First-principles data

BaNiGe2 (R-3m)
functional: HSEsol+SOC
calculated band gap: 0.0 eV